Simulation summary

formula & symmetry & system & theory & remark & result \\
\hline
triclinic Pb$_2$Sn$_4$Zn$_2$SeS$_7$ & P1 & - & PBEsol & - & theoretical density 5.668 g/cm³; nearest-neighbor distance averaged over all atoms 2.495 Å; unit cell dimension a 7.673 Å; b 7.674 Å; cell length c 7.832 Å; average nearest-neighbor distance for sulfur atoms 2.392 Å \\
rhombohedral NaIrPb$_2$O$_6$ & R3 & neutral H$_\text{i}$, cell size N$_{atoms}$ = 40 & r²SCAN & - & largest displacement magnitude among host-lattice atoms 0.242 Å \\
orthorhombic ZrAuGa & Pnma & Si$_\text{Ga}$, substitution level 1/8 & r²SCAN+rVV10 & doubtful: it includes the strain energy of another functional's geometry & ΔE$_{sub}$ -0.13 eV \\
trigonal Fr$_2$KCl$_3$ & P-3m1 & - & r²SCAN & - & single-crystal elastic constant C44 12.18 GPa; Poisson's ratio (Voigt–Reuss–Hill average) 0.307; v$_L$ (polycrystal) 2.433 km/s; v$_t$ (polycrystal) 1.283 km/s; Debye temperature Θ$_D$ from the average sound velocity 124.7 K \\
tetragonal AgCu$_2$PS$_4$ & I-42m & Cd$_\text{Cu}$, substitution level 1/8 & vdW-DF-cx & - & calculated largest spacing between adjacent energy levels near the Fermi level 1.176 eV; calculated HOMO-LUMO gap 0.000 eV \\
tetragonal Sc$_4$Zr$_5$ (110) & I4/mmm & 13.5 Å slab & WC & - & electronic density of states near the Fermi level (within about 0.2 eV) 1.617 states/eV per atom \\
YHf2Zr3N6 & C2/m & (100) surface, 13.7 Å film & PBEsol & - & vacuum work function 2.40 eV \\
HfZrCTe & P63mc & - & PBEsol & - & electronic density of states near the Fermi level (within about 0.4 eV) 0.254 states/eV per atom \\
zircon-type LuVO4 & I41/amd & Yb substituting for Lu, 1 in 6 & PBEsol & doubtful: the cell isn't fully relaxed & total magnetization of the cell 1 μB; largest local spin magnetic moment μ$_{spin}$ 0.843 μB \\
chalcopyrite CuBS$_2$ & - & In$_\text{Cu}$, substitution level 1/10 & r²SCAN & - & unit cell dimension a 5.092 Å; cell length c 8.985 Å; average distance from the impurity site to the 4 nearest atoms 2.677 Å; change in average atomic volume 3.573 % \\
monoclinic Mg$_2$TeO$_5$ & C2/c & neutral Vac$_\text{Te}$, 48-atom host supercell, chemical potentials taken from the elemental phases & r²SCAN & - & defect formation enthalpy ΔH$_f$ 13.00 eV \\
rhombohedral Ti$_3$TaNb$_3$C$_7$ & R3m & N$_\text{C}$ (site 5 of 7), N doping level: 14.3% & r²SCAN & - & electronic density of states near the Fermi level (within about 0.4 eV) 0.314 states/eV per atom \\